First-principles data

With r2SCAN molecular dynamics, we obtain for one impact of a neutral 8 eV He atom on adsorbate-free W(100) (normally incident, aimed 0.90 Å from a top-layer W atom and 1.31 Å from one 1.5 Å deep, substrate temperature 0 K, depths relative to the highest substrate atom, negative above it) (remark: one trajectory, not a mean) a projectile depth after 19.8 fs of -0.85 Å, a projectile depth after 23.9 fs of -1.05 Å, a projectile depth after 31.1 fs of -1.63 Å, a projectile depth after 38.1 fs of -2.28 Å, a projectile depth after 44.9 fs of -2.98 Å and a projectile depth after 51.8 fs of -3.69 Å.
With r2SCAN molecular dynamics, we obtain for one impact of a neutral 50 eV Ar atom on bare Si(100)-p(2×2) surface with asymmetric dimers (incident along the normal, aimed at a point 0.1 Å from the middle of the widest gap between the top atoms, on a line that passes 2.00 Å from Si 1.4 Å below the top and 0.10 Å from Si 2.7 Å below the top, slab at 0 K, depths below the host's highest atom, negative above it) (remark: the slab is thin for this impact; one trajectory, not a mean) a projectile depth after 0.8 fs of -2.17 Å, a projectile depth after 5 fs of -1.52 Å, a projectile depth after 9.2 fs of -0.87 Å, a projectile depth after 13.4 fs of -0.22 Å, a projectile depth after 17.7 fs of 0.43 Å and a projectile depth after 22.3 fs of 1.07 Å.
Calculations on one impact of a neutral 6.8 eV Xe atom on adsorbate-free Pt(111) (target at 0 K, bombarded at 30° to the normal, line of incidence 1.75 and 1.50 Å from two Pt atoms in the top surface plane, depth zero at the highest host atom, negative on the vacuum side) with r2SCAN molecular dynamics (remark: one trajectory, not a mean) yield a projectile depth after 113.5 fs of -1.74 Å, a projectile depth after 149.5 fs of -1.78 Å, a projectile depth after 209.5 fs of -2.48 Å, a projectile depth after 269.5 fs of -3.33 Å, a projectile depth after 299.5 fs of -3.75 Å and a projectile depth after 359.5 fs of -4.58 Å.
With r2SCAN molecular dynamics, we obtain for one impact of a neutral 25 eV Ar atom on rearranged a-Si3N4 slab with NH2 and NH species (incident along the normal, aimed at a point 0.1 Å from the middle of the widest gap between the top atoms, on a line that passes 1.87 Å from H 2.1 Å below the top and 0.54 Å from N 3.1 Å below the top, slab at 0 K, depths below the host's highest atom, negative above it) (remark: one trajectory, not a mean; a learned potential made the glass) a projectile depth after 40.5 fs of 2.60 Å, a projectile depth after 56.4 fs of 3.07 Å, a projectile depth after 134.4 fs of 2.94 Å, a projectile depth after 194.3 fs of 1.44 Å, a projectile depth after 239.2 fs of 0.05 Å and a projectile depth after 298.7 fs of -2.01 Å.
Calculations on one impact of a neutral 5 eV F atom on rearranged form of amorphous SiO2 with F (incident along the normal, aimed at a point 0.1 Å from the highest Si atom, on a line that passes 0.89 Å from F 0.8 Å above the top and 0.10 Å from Si 0.4 Å below the top, slab at 0 K, depths below the host's highest atom, negative above it) with r2SCAN molecular dynamics (remark: one trajectory, not a mean; a learned potential made the glass) yield a projectile depth after 1.3 fs of -3.55 Å, a projectile depth after 10.1 fs of -2.92 Å, a projectile depth after 19 fs of -2.30 Å, a projectile depth after 24.8 fs of -1.95 Å, a projectile depth after 32.3 fs of -1.66 Å and a projectile depth after 47 fs of -1.26 Å.
With r2SCAN molecular dynamics, we obtain for one impact of a neutral 14 eV Ar atom on graphite(0001) (incident at 60° from the normal, on a line that passes 1.80 Å from C at the top and 0.95 Å from C at the top, slab at 0 K, depths below the host's highest atom, negative above it) (remark: one trajectory, not a mean) a projectile depth after 1.3 fs of -3.42 Å, a projectile depth after 9.2 fs of -3.10 Å, a projectile depth after 17.1 fs of -2.77 Å, a projectile depth after 25.1 fs of -2.46 Å, a projectile depth after 33.4 fs of -2.19 Å and a projectile depth after 42 fs of -1.99 Å.
Calculations on one impact of a neutral 5 eV Cl atom on bare m-HfO2(-111) surface (incident along the normal, aimed at a point 0.1 Å from the highest Hf atom, on a line that passes 1.69 Å from O at the top and 0.10 Å from Hf 0.9 Å below the top, slab at 0 K, depths below the host's highest atom, negative above it) with r2SCAN molecular dynamics (remark: one trajectory, not a mean) yield a projectile depth after 72.9 fs of -1.51 Å, a projectile depth after 90.2 fs of -2.13 Å and a projectile depth after 109.6 fs of -2.74 Å.